Computed values

ClMoO4Yb (P-1, no. 2) | r2SCAN and HSE06 | centre of the most intense infrared absorption band 891 cm⁻¹ | intensity of the strongest IR band 1657 km/mol | total IR intensity 5787 km/mol | highest polar LO phonon frequency 1004 cm⁻¹
Al3BrGe3Na4O12 (P-43n, no. 218) | r²SCAN | average on-site force constant of Na 51 N/m | average on-site force constant of Al 467 N/m | average on-site force constant of Ge 637 N/m | average on-site force constant of O 301 N/m | average on-site force constant of Br 35 N/m